Compound  Symmetry  Case  Functional  Result
(100) CaFeO3 surface  Pnma  7.9 Å thick  r2SCAN+rVV10  mean density of states in a window of roughly ±0.2 eV centred on EF 0.099 states/eV per atom; spin polarisation near the Fermi level 98.67 %; largest atomic spin magnetic moment 3.332 Bohr magnetons
TaNbMoMn  P4mm  -  WC  calculated energy band gap 0.0 eV